RPBE//rev-vdW-DF2 gives SiCl4 adsorbed on Si-terminated TaSi2(10-12) precovered with 6.5 CH3O per nm² (1.53 nm² cell) (remark: the same calculation in rev-vdW-DF2 missed its lab check on clean surfaces) an adsorbate binding energy (negative = attractive) of 0.18 eV and a coverage-induced change in adsorption energy from the clean surface (positive if weaker) of -0.05 eV.

optB88-vdW//rev-vdW-DF2 predicts that Al(N(CH3)2)2(Me-amd) adsorbed on Al-terminated NiAl(100) (Me-amd: N,N'-dimethylacetamidinate) (remark: the same calculation in rev-vdW-DF2 missed its lab check) has an adsorbate binding energy (negative = attractive) of -4.16 eV and a formation energy referenced to solid Al and gas-phase CH$_{4}$, NH$_{3}$ and H$_{2}$ of 2.14 eV.